r2SCAN+rVV10 predicts that RbAl$_{2}$TaTe$_{6}$ [#1] has a magnetic moment per atom of 0.00 μB/atom.